Formula	Space group	System	Method	Remark	Result
α-Al2O3	R-3c	Tc on Al's site, charge 0, spin 1, about C1 symmetry	HSE	-	total aluminum spin population 0.03 electrons; total oxygen spin population 0.33 electrons; total technetium spin population 1.64 electrons
gas-phase dissociative electron attachment e⁻ + BCl2(hfac) → BCl(hfac)⁻ + Cl	-	hfac: hexafluoroacetylacetonato	r²SCAN-D4//ωB97X-D3(BJ)	not checked against measurements	thermochemical reaction threshold ΔE(0 K) 0.54 eV
purple plague	Fm3̄m	freestanding (110) thin film (t = 1.06 nm), 5-layer slab	PBEsol + non-self-consistent spin-orbit coupling on rescaled r²SCAN geometries	-	electronic density of states at the Fermi energy, N(EF) 0.385 states/(eV atom)
a-InGaZnO (In:Ga:Zn = 2:1:2)	-	Zn atom (bonded to 4 O; 3.11 Å from the defect) at interstitial H (charge -1; as a hydroxyl; nearest metals Zn at 2.4 Å, In at 2.5 Å, Zn at 2.7 Å, In at 2.9 Å and In at 3.0 Å)	LAK on r²SCAN geometries	such values missed their lab check; a learned potential made the glass; it may ionize in a larger cell; metals trap two of the electrons, and in HSE06 such forms are almost never as stable as charge +1	⁶⁷Zn NMR quadrupolar coupling parameter C_Q 22.3 MHz
surface reaction SiBr₃CH₃_ads → SiBr₂CH₃_ads + Br_ads on tetragonal MoSi₂(110) terminated by both Mo and Si atoms	-	-	RPBE//rev-vdW-DF2	further bonds break past the saddle	activation energy from the adsorbed reactant 0.40 eV; transition-state energy relative to the gas-phase reactant -0.33 eV
pristine Cu(100)	-	ordered monolayer of the alkyne C12H5F17 (R-C≡CH → RCC* + ½ H2, R = 1H,1H,2H,2H-perfluorodecyl), packing density 3.16 molecules/nm², 1 per supercell	BEEF-vdW on rev-vdW-DF2 geometries	this kind of calculation missed its lab check; such changes were mostly too negative	work function change upon coating 0.22 eV
gas-phase dissociative electron attachment e⁻ + MnCp(CO)2(PF3) → MnCp(CO)(PF3)⁻ + CO	-	-	ωB97M-V//ωB97X-D3(BJ)	not checked against measurements; the double hybrid and the other functionals disagree	thermochemical reaction threshold ΔE(0 K) 0.44 eV
V_Ga near the interface of Al₂O₃ on Ga-terminated GaAs(001)	-	0.8 Å from interface 1 toward the GaAs bulk, top cation-terminated (001) GaAs/Al₂O₃ boundary, bonds to 2 As + 2 O	HSE	one site in one model	integrated spin density in charge state +1 0.00 μB; shortest distance between neighboring atoms across the vacancy, O-As, charge state +1 1.83 Å
otherwise passivated Si(001)-(2×1):Cl surface	-	reaction Si2Cl6(g) → Si2Cl5* + Cl* (dissociative adsorption) at the two atoms of one dimer (bare Si and bare Si), in-plane supercell area of 2.36 nm²	r²SCAN+rVV10	this method missed its lab check on barriers	activation energy from the adsorbed state 0.53 eV; saddle-point energy relative to the reactant asymptote -0.12 eV; barrier ΔE‡ to the back reaction 2.08 eV; overall ΔE‡ (greatest rise from any state to any that follows it) 0.53 eV
magnesium oxide	-	Mg vacancy next to a Sc-on-Mg substitution, charge +1, spin 1, about C2v symmetry, nucleus: O with 5 Mg at 2.12 to 2.23 Å, with the most spin, mean of 2 alike	HSE	HSE06, which gave the structure, may spread the hole too far	net p-electron spin within the atom's projector augmented-wave sphere 0.610 electrons
zinc-blende phase of Al₀.₆₇Sc₀.₃₃N in which zinc substitutes for 8.33% of the cations and oxygen for 8.33% of the anions	-	zero stress, one Al₂₈Sc₁₆Zn₄N₄₄O₄ special quasirandom structure (SQS)	r²SCAN	not checked against measurements	lattice parameter a 4.551 Å
interstitial H near the interface of pseudomorphic Si on Si0.75Ge0.25(001)	-	4.1 Å from interface 1 inside Si₀.₇₅Ge₀.₂₅, charge-dependent bonding: 2 Si at +1, 1 Si at -1	r²SCAN	one site in one model; the same calculation in HSE06 missed its lab check	thermodynamic charge-state transition energy (+1/-1) from the valence band top of Si₀.₇₅Ge₀.₂₅ 0.31 eV
a-InGaZnO (In:Ga:Zn = 1:1:2)	-	Ga atom (bonded to 4 O; 3.85 Å from the defect) at an O vacancy (charge 0; the missing O was bonded to 1 In, 1 Ga and 2 Zn; nearest metals Zn at 1.8 Å, In at 1.9 Å, Zn at 1.9 Å, Ga at 2.5 Å and Zn at 3.4 Å)	r²SCAN	not checked against measurements; a learned potential made the glass; with the core hole its sign may differ	initial-state contribution to the Ga 1s binding energy shift from the average over Ga atoms in the defect-free film 0.04 eV; initial-state contribution to the Ga 1s binding energy shift, referenced to the same atom with no defect present -0.01 eV
first intermediate in the aqueous cleavage of the Si-Si bond of SiH2F-SiH3 (a cluster model of silicon) by water (helped by H3PO4)	-	3 further explicit waters, etchant at 1 mol/L, associative path; at this point: adduct	B3LYP-D4/C-PCM	-	distance between the central Si and the leaving Si 2.452 Å; silicon–oxygen distance in the new bond 1.731 Å; entering group–reaction centre–leaving group bond angle 95 degrees
amorphous Zr2Al2O7	-	reaction Zr-O + H2 → Zr-H + H-O of one molecule with one Zr-O bond, at one 2 Å bond picked for a low product, with the attacked Zr bonded to 6 O, and the leaving O to 3 Zr at angles of 103° and 126° to the bond, in the product	r²SCAN+rVV10	a learned potential made the glass; other bonds change too; the attacked bond doesn't fully break	net Bader charge of the zirconium atom under attack 2.57 e; atoms-in-molecules (AIM) net charge of the leaving oxygen -1.36 e; Bader charge of the molecule's attacking hydrogen -0.56 e; Bader effective charge of the H atom that undergoes transfer 0.66 e
hydroxylated cubic bixbyite In₂O₃(111) with 3.4 bridging OH groups per nm²	-	reaction O-H* + WF6 → O-WF5* + HF (first ligand exchange), A = 1.78 nm² per surface cell	transition-state theory on rev-vdW-DF2//r²SCAN+rVV10	r2SCAN+rVV10 missed its lab check on barriers; other bonds change too; the products lie above the transition state	base-10 logarithm of the rate constant (s⁻¹) at 100 °C, with the adsorbed state as the initial state 5.9; base-10 logarithm of the rate constant (s⁻¹) at 200 °C, with the adsorbed state as the initial state 7.3; base-10 logarithm of the rate constant (s⁻¹) at 300 °C, with the adsorbed state as the initial state 8.3; base-10 logarithm of the rate constant (s⁻¹) at 400 °C, with the adsorbed state as the initial state 8.9